DFT results

With OFR2, we obtain for a (001) surface slab of intermetallic IrRh<sub>2</sub> (about 11 Å thick) a work function of 5.3 eV.
With PBEsol, we obtain for Ag<sub>4</sub>SnSb (silver tin antimonide) [P4/mmm, No. 123] (remark: without LO-TO splitting) a highest zone-center phonon of 148 cm-1.
Calculations on a (010)-oriented surface of intermetallic PtNi<sub>5</sub>Al<sub>6</sub> [Cmmm, No. 65] (18.5 Å film) with HSE06 yield a work function of 4.9 eV.
Calculations on intermetallic MgY<sub>2</sub>ZnCd<sub>3</sub> [Cm, No. 8] with r2SCAN yield a volume of 23 Å³/atom.